Simulation summary

Calculations on the reaction Rh(cod)(Cp)* → Rh(cyclo[CCHCHCHCH])(cod)* + H* on Rh(111) precovered with 1.3 (Cp) per nm² (1.57 nm² cell, cod: 1,5-cyclooctadiene) with harmonic transition-state theory on rev-vdW-DF2 (remark: this method missed its lab check on clean surfaces' barriers; any barrier to entering the layer is left out; may be too fast, as any rise to the separated fragments isn't counted) yield a base-10 logarithm of the reaction probability per incident gas molecule at 300 °C, if not blocked by the layer of 0.0.